At the r2SCAN+rVV10 level, the reaction 1/2 S2(g) → S(surface) on initially bare Al(110), after adsorbing 17.8 S per nm² (0.90 nm² cell) (remark: this method missed its lab check; a rebuilt layer, which a real surface needn't reach) shows a mean differential reaction energy over the range from zero to this coverage of -2.65 eV and a coverage-averaged reaction energy, 13.3 nm⁻² → this coverage of -2.51 eV.